{"formula": "vacuum-separated HfO2 (211) slab containing 5 cation planes and constructed from the antipolar orthorhombic structure (space group Pbca)", "case": "indexed with a = 10.0 Å, b = 5.2 Å, c = 5.0 Å, coverage of 4 H2O per 89 Å² on each surface", "xc": "r²SCAN on r²SCAN+rVV10 geometries", "remark": "the same calculation in r2SCAN+rVV10 missed its lab check", "specific surface energy (mean of both faces, relative to the crystal and free H2O at 0 K) [J/m^2]": 0.37, "average adsorption energy E_ads per H2O molecule, referenced to the clean slab (negative if favourable) [eV]": -1.408}
{"formula": "m-ZrO2 (100) slab in vacuum (P21/c, 6 cation layers)", "case": "1×2 in-plane supercell, unpassivated", "xc": "PBEsol on r²SCAN+rVV10 geometries", "remark": "not checked against measurements", "specific surface energy (mean of both faces) [J/m^2]": 1.60, "E_rel (reference: bulk monoclinic P21/c) [meV per cation]": 460.0, "size of the vacuum-level shift from one face to the other [eV]": 0.00}
{"formula": "m-Hf0.5Zr0.5O2 (-101) slab in vacuum (P21/c, 8 cation layers)", "case": "clean slab, biaxial strain ε = +3%, Hf planes alternating with Zr planes", "xc": "PBEsol in Quantum ESPRESSO on r²SCAN+rVV10 geometries", "remark": "not checked against measurements", "specific surface energy (mean of both faces, relative to the equally strained crystal) [J/m^2]": 1.23}